Crystal	Symmetry	Case	Method	Theoretical lowest direct bandgap [eV]
(010)-oriented monoclinic NbVO5 surface	No. 8	5.5 Å thick film	r²SCAN	2.257